DFT results

| Formula | Space group | System | Method | Result |
|---|---|---|---|---|
| B2 VRu | Pm-3m | started as CsCl type | PET-OMat-S (machine-learned potential) | G_Hill 68.56 GPa; E_VRH 186.8 GPa; C11 285.0 GPa; C12 197.5 GPa; C44 92.66 GPa; ν (Hill average) 0.363 |
| GaB4AsSb4 | R3m, no. 160 | - | PET-OMAD-S (machine-learned potential) | G_Hill 59.89 GPa; E_VRH 147.8 GPa; C11 178.8 GPa; C12 54.83 GPa; C13 40.56 GPa; C33 204.2 GPa |